formula	case	functional	remark	AR [fΩ m²]	1 − T̄ (T̄ = mean electron transmission probability) [%]	area-normalized Landauer conductance [×10¹⁵ S/m²]
the D022 Al3Ti(112) / 7 atomic planes of N-terminated rock-salt TiN(111) / D022 Al3Ti(112) junction	listed from the bottom up, matched at 3:10:3 surface cells, strained by up to 2.9%, each crystal's close-packed rows turned from the last one's by 28° then 28°, the two leads aligned	r2SCAN + Landauer transport	this method missed its lab check on sharp joins of pure metals; an idealized interface; it has moments that may be an artifact; a lower structure may exist	6.63	77.4	0.1168